Measurements on NaInS2 (R-3m) find a band gap of 2.3 eV.
Task: estimate the PBE0 with 17% exact exchange result for NaInS2 (No. 166) (share: 17).
Answer: PBE0 band gap with 17% exact exchange 2.97 eV